Simulation summary

| crystal | symmetry | measured | theory | remark | theoretical band gap [eV] |
|---|---|---|---|---|---|
| Fe5Co3 | Im-3m | - | r2SCAN meta-GGA | - | 0.00 |
| TmCoH3 | No. 63 | - | HSE06 hybrid DFT | 4f levels left out | 0.49 |
| Ga5AsN6 | No. 36 | - | r2SCAN+rVV10 | - | 1.96 |
| tristrontium tungstate (Sr3WO6) | No. 14 | - | r2SCAN meta-GGA | - | 3.51 |
| MgHg | Pm-3m | band gap 0 eV (B2, CsCl type, a metal, no gap) | r2SCAN meta-GGA | - | 0.00 |
| actinium phosphide (AcP) | No. 194 | - | HSE06 hybrid DFT | - | 0.63 |
| Ba2Sr2AsPH2 | No. 4 | - | DD-RSH-CAM with spin-orbit coupling | - | 2.21 |
| KRhSe2 | R-3m | - | r2SCAN+rVV10 | - | 1.04 |
| Sc2CS | No. 194 | - | HSE06 hybrid DFT | - | 0.39 |
| LaDy2BiThO4Te | No. 99 | - | HSE06 hybrid DFT | 4f levels left out | 0.18 |
| Pb3GeTe4 | No. 217 | - | HSE06 hybrid DFT | - | 1.17 |
| LiDy2NbO6 | No. 146 | - | HSEsol | 4f levels left out | 5.60 |
| TiTa2W3Ru3Sn | No. 129 | - | r2SCAN meta-GGA | - | 0.00 |
| (PH2F2)(BF4) | No. 1 | - | r2SCAN+rVV10 | - | 7.12 |
| ordered Ga1.25Al1.75O4 | No. 160 | - | HSE06 hybrid DFT | - | 3.54 |
| ordered LiTa0.5Nb0.5RhIn | No. 115 | - | HSEsol | - | 1.29 |